Calculated properties

We ran HISS on interstitial Cl in amorphous In-Ga oxide (In:Ga = 1:2) (Fermi level at the conduction band minimum, against ½Cl2) (remark: a learned potential made the glass; not checked against measurements) and found that its standard deviation over sites of the formation energy (charge -1) is 0.15 eV.

When an O vacancy in amorphous In-Ga-Sn-Zn oxide (In:Ga:Sn:Zn = 2:1:1:2) (EF at the CBM, referenced to ½O₂) is calculated with HSE06 (remark: a learned potential made the glass; not checked against measurements; some of its traps are shallow in r2SCAN, and may ionise in a larger cell), the standard deviation over sites of the formation energy (charge 0) is 0.44 eV.

We ran HISS on interstitial H in amorphous In-Nb oxide (In:Nb = 5:1) (Fermi level at the conduction band minimum, against ½H2) (remark: a learned potential made the glass; not checked against measurements; single trapped electrons weren't searched, and may be lower in hybrids) and found that its standard deviation over sites of the formation energy (charge +1) is 0.24 eV and its standard deviation over sites of the formation energy (charge -1, counting only the hydride at -1) is 0.27 eV.

When interstitial hydrogen in amorphous indium titanium oxide (In:Ti = 5:1) (EF at the CBM, referenced to ½H₂) is calculated with DD-PBE0 (remark: a learned potential made the glass; not checked against measurements; single trapped electrons weren't searched, and may be lower in hybrids), the standard deviation over sites of the formation energy (charge +1) is 0.28 eV and the standard deviation over sites of the formation energy (charge -1, counting only the hydride at -1) is 0.28 eV.

We ran HISS on H interstitial in 1:2:4 (Al:Sn:Zn) amorphous Al-Sn-Zn oxide (EF at the CBM, referenced to ½H₂) (remark: a learned potential made the glass; not checked against measurements; some of its traps are shallow in r2SCAN, and may ionise in a larger cell) and found that its standard deviation over sites of the formation energy (charge -1) is 0.51 eV.